DFT results

compound  case  theory  remark  -2/-3 trap level above the In<sub>0.5</sub>Ga<sub>0.5</sub>As valence band edge [eV]
a Ga vacancy near the interface of Al2O3 on In0.5Ga0.5As(110)  9.1 Å into the In0.5Ga0.5As from interface 2, the lower (110) face of In0.5Ga0.5As against Al2O3, at a site bonded to 4 As  r2SCAN meta-GGA  one site in one model; one charge is only metastable; the same calculation in HSE06 missed its lab check  0.35